First-principles data

Within HSE06 hybrid DFT, N substituting for O (site 2 of 5) in TaTi5O12 (C2/m) (1 in 24) is found to have an electronic density of states near the Fermi level (within about 0.4 eV) of 0.313 states/eV per atom.
Within DFT (PBEsol), a neutral As vacancy (next to 3 Al and 1 Ga) in Ga3Al3N4As2 (P3m1) (36-atom cell) is found to have an electronic density of states near the Fermi level (within about 0.4 eV) of 0.099 states/eV per atom.
Within DFT (PBEsol), Ti substituting for Fe in FeSn2 (I4/mcm) (25% Ti) (remark: not the ground state) is found to have an electronic density of states near the Fermi level (within about 0.4 eV) of 0.654 states/eV per atom, a near-E_F spin polarization of -26.74 %, a total spin moment m_s of the cell of 4.041 μ_B and a highest spin moment of any atom of 2.134 μ_B.
Within HSE06 hybrid DFT, a neutral S vacancy (site 2 of 2) in Sc8CS4 (#166) (26-atom cell) is found to have an electronic density of states near the Fermi level (within about 0.4 eV) of 0.502 states/eV per atom.
Within DFT (PBEsol), Pt-site Ir (site 5 of 6) in Pt6Pd4Si5 (#5) (1 in 12) is found to have an electronic density of states near the Fermi level (within about 0.4 eV) of 0.371 states/eV per atom.
VPd2Cu (#69) was studied in DFT (PBEsol), where its electronic density of states near the Fermi level (within about 0.4 eV) equals 0.788 states/eV per atom and its highest spin moment of any atom equals 1.060 μ_B.
Within DFT-LDA, N-site C in inverse perovskite La3InN (25% C) is found to have an electronic density of states near the Fermi level (within about 0.4 eV) of 0.629 states/eV per atom.
Within DFT (PBEsol), a neutral La vacancy (next to 3 Bi and 3 Te) in La8SnBi3Te4 (#166) (32-atom cell) is found to have an electronic density of states near the Fermi level (within about 0.4 eV) of 0.330 states/eV per atom.